Simulation summary

compound; symmetry; system; functional; remark; result
FeNi2MgN; P4/mmm; -; PBEsol+DMFT; -; "maximum dynamically screened moment of a d shell in the paramagnetic state 1.953 μ_B; largest instantaneous d-shell moment m_inst 2.344 μ_B"
SnPb3STeSe2; Pmm2, #25; [100] axis strained by +2%, remaining dimensions unchanged; PET-OMat-S (machine-learned potential); -; wavenumber of the lowest-lying optical phonon at the Brillouin zone centre (negative if imaginary) -44.86 1/cm
YGaF6; Fm-3m, #225; -; WC; doubtful; harmonic mean of the directional hole effective masses 3.867 m₀
Ta3Ru; Pm-3n, #223; -; PET-MAD-S 1.6 (machine-learned potential); -; volume per atom 16.7 Å3/atom
K5AuO2Te; P4/mmm, #123; -; HSE03+SOC; -; wavenumber of the lowest-lying optical phonon at the Brillouin zone centre (negative if imaginary) 60.21 1/cm
W2STeSe2; Cm, #8; -; optB88-vdW; -; "harmonic mean of the directional hole effective masses 0.930 m₀; enthalpy of mixing ΔH_mix from the P3m1 end members W2STe3 and W2SSe3 2.335 meV/atom"
Mn3Pt2; P4/mmm, #123; -; r²SCAN; not the ground state; "density of states N(E) averaged over approximately EF ± 0.2 eV 0.355 states/eV per atom; electron spin polarization in an energy window around EF -33.26 %; largest local magnetic moment (spin contribution) 4.186 μ_B"
LaYO4; Cm; -; r²SCAN; -; harmonic mean of the directional hole effective masses 1.640 m₀